DFT results

When Na3Cd2Cl7 [I4/mmm] is calculated with r²SCAN, the computed VBM–CBM gap is 3.17 eV.